| compound | space group | case | functional | remark | result |
|---|---|---|---|---|---|
| gaseous GeH3(SMe) | - | name: (methanethiolato)germane | binary-encounter-Bethe (BEB) theory on Hartree-Fock orbitals with an ωB97M-V threshold | not checked against measurements | total cross section for ionization by electron impact at 10 eV 0.231 Å²; total cross section for ionization by electron impact at 12 eV 0.779 Å²; total cross section for ionization by electron impact at 15 eV 2.21 Å²; total cross section for ionization by electron impact at 20 eV 4.91 Å²; total cross section for ionization by electron impact at 30 eV 8.53 Å²; total cross section for ionization by electron impact at 50 eV 11.0 Å² |
| the reaction Nb(CH3)3Cl2* + SiI3* → Nb(CH3)3Cl* + SiClI3* on Si-terminated NbSi2(10-12) | - | - | RPBE//rev-vdW-DF2 | only an estimate, as no saddle converged | barrier height from the separately adsorbed reactants 1.19 eV |
| V_O with added H near the a-SiO2/a-InGaZnO4 interface | - | 6.4 Å deep in a-InGaZnO4, measured from interface 1 | HISS | one site in one model; not checked against measurements | dissociation energy for release of a free H atom, defect charge q = +1 in both initial and final states 3.47 eV |
| pristine p(2×2)-reconstructed Si(100) with buckled dimers | - | surface Si atom (bonded to 3 Si, and to Si of the adsorbate; 0.3 Å below the adsorbate-free surface's top heavy atom; one of 2 alike) beside intact adsorbed SiF2, coverage = 0.85/nm2 | HSE06 ΔSCF on r²SCAN+rVV10 geometries | its lab check passed, but had no case like this | binding energy Eb of the silicon 2p3/2 level with respect to the vacuum level of the surface without adsorbates (calibrated to one measured line) 104.16 eV; silicon 2p3/2 core-electron binding energy shift (ΔCEBE) from the same level in the substrate -0.13 eV |
| Mg and Zr co-doped wurtzite AlN (8.33% and 8.33% of cation sites, respectively) | - | (0001) epitaxial film, +1% biaxial strain, alloy modeled by one Al40Mg4Zr4N48 SQS | LDA | not checked against measurements | longitudinal sound velocity v33^D 9.40 km s⁻¹ |
| reaction Ni(acac)* → Ni(CH3C(O)CHC(CH2)O)* + H* on Si-terminated NiSi2(111) | - | acac: acetylacetonate | harmonic transition-state theory on r²SCAN+rVV10//rev-vdW-DF2 | the same calculation in rev-vdW-DF2 missed its lab check on barriers; the barrier may be far too high, as the path may not begin at the reactant's lowest pose | lg(k_fwd/s⁻¹) at 200 °C 1.4; lg(k_fwd/s⁻¹) at 300 °C 3.5; lg(k_fwd/s⁻¹) at 400 °C 4.9; log10 of the reverse rate constant in s⁻¹ at 300 °C, per site at unit coverages 2.0 |
| TiCl4 on the fully Si–H terminated 4H-SiC(0001) surface | - | intact molecule, surface coverage 1.02 nm^-2 | rev-vdW-DF2//r²SCAN+rVV10 | not checked against measurements | energy of adsorption, negative when adsorption is favorable -0.29 eV |
| Zn and Sn co-doped wurtzite AlN (12.5% and 12.5% of cation sites, respectively) | - | fully relaxed Al36Zn6Sn6N48 supercell, one special quasi-random structure | GGA-PBEsol | the same calculation in r2SCAN+rVV10 missed its lab check | high-frequency dielectric constant perpendicular to the c axis 5.25; ε∞,∥ 5.59 |
| gas-phase reaction Te(OMe)2 → TeH(OMe) + HCHO | - | - | transition-state theory on CCSD(T)//PBE0-D3(BJ) | not checked against measurements | base-10 logarithm of the high-pressure limiting rate constant (in s⁻¹) at 200 °C -7.9; base-10 logarithm of the high-pressure limiting rate constant (in s⁻¹) at 300 °C -4.2; base-10 logarithm of the high-pressure limiting rate constant (in s⁻¹) at 400 °C -1.6 |
| orthorhombic NiSi | Pnma | Ru_Si | r²SCAN | not checked against measurements | heat of solution of ruthenium (references: bulk Ru and bulk Si) 2.48 eV |
| gas-phase reaction AlH(CH3)Cl → Al(CH2)Cl + H2 | - | - | optB88-vdW//PBE0-D3(BJ) | not checked against measurements | 298 K enthalpy of reaction 273.9 kJ/mol |
| Rh | Fm-3m | interstitial Cl at the 1/2⟨110⟩ edge dislocation, Burgers vector 1/2⟨110⟩, line along ⟨112⟩, glide plane (111), one defect per 9.3 Å of line | GGA-PBEsol | the same calculation in r2SCAN missed its lab check in other metals | binding energy to the dislocation (positive = attractive) 3.48 eV |